Computed values

| Formula | Method | Separation work [J/m2] | Adhesion energy Wad (capped at twice the metal's surface energy) [J/m2] | Young contact angle θY [deg] | Interfacial distance [Å] |
|---|---|---|---|---|---|
| Na(110) bonded to Ta2C(0001) | r²SCAN+rVV10 | 1.50 | 0.526 | 0 | 2.87 |